First-principles data

| crystal | space group | system | functional | remark | result |
|---|---|---|---|---|---|
| zincblende InP | F-43m | N-Mg pair (N<sub>P</sub>–Mg<sub>In</sub>), charge -1, atom: In with 1 N at 2.23 Å and 3 P at 2.59 to 2.60 Å, 2.2 Å from the defect | HSE06 ΔSCF on r²SCAN geometries | such values missed their lab check, which had only other elements; one k-point can split like atoms by about 0.3 eV | In 3d core-level binding energy shift from the defect-free crystal -0.12 eV |
| amorphous In-Zn-O with In:Zn = 1:1 | - | In atom (neighbours O at 2.16, 2.21, 2.23, 2.25 and 2.32 Å; H at 1.80 Å; nearest metal Zn at 2.98 Å; 1.8 Å from the defect) at interstitial H (charge -1; as H on metal; nearest metals In at 1.8 Å, In at 2.7 Å, Zn at 2.9 Å, In at 2.9 Å and Zn at 3.5 Å) | LAK ΔSCF on r²SCAN geometries | not checked against measurements; a learned potential made the glass; the structure isn't a minimum in HSE06; usually not the lowest form at this charge; without the cell's charged background, about 0.2 eV higher per unit of positive charge | ΔBE(In 3d) relative to the In mean in the defect-free film -0.37 eV |
| amorphous In-Zn oxide (In:Zn = 1:5) | - | In atom (neighbours O at 2.06, 2.09, 2.20, 2.25, 2.30 and 2.31 Å; nearest metal Zn at 2.85 Å), defect-free, quenched sample 3 | HSE06 ΔSCF on r²SCAN geometries | not checked against measurements; a learned potential made the glass | ΔBE(In 3d) relative to the In mean in the defect-free film -0.36 eV |
| amorphous In-Ga-O with In:Ga = 1:1 | - | In atom (with a share of the trapped electrons; neighbours O at 2.09, 2.14 and 2.15 Å; nearest metal Ga at 2.60 Å; 1.66 Å from the defect) at an O vacancy with one H 2.1 Å away (charge -1; as H on metal; the missing O was bonded to 3 Ga; the metals nearest to the vacant site are Ga at 1.7 Å, In at 1.7 Å, Ga at 2.7 Å, Ga at 3.3 Å and Ga at 3.4 Å) | r²SCAN ΔSCF | not checked against measurements; a learned potential made the glass; metals trap two of the electrons, and in HSE06 such forms are almost never as stable as charge +1; includes a lasting rearrangement of the glass; without the cell's charged background, about 0.2 eV higher per unit of positive charge | ΔBE(In 3d) relative to the In mean in the defect-free film 0.20 eV |